{"compound": "alpha-Al2O3", "space_group": "R-3c, rhombohedral", "system": "Cu in an interstitial position (Cu_i), 0 charge state, S = 1/2, symmetry close to C1", "method": "HSE06", "remark": "this charge is never the stable one", "net spin on all the Al atoms [electrons]": 0.29, "net spin on all the Cu atoms [electrons]": 0.23, "net spin on all the O atoms [electrons]": 0.47}
{"compound": "wurtzite AlN", "space_group": "P63mc", "system": "O on N's site next to a vacancy of Al, charge +1, spin 3/2, about Cs symmetry", "method": "HSE06", "remark": "a state with opposed spins is lower; the ground state is unsure", "net spin on all the Al atoms [electrons]": 0.03, "net spin on all the N atoms [electrons]": 2.96, "net spin on all the O atoms [electrons]": 0.01}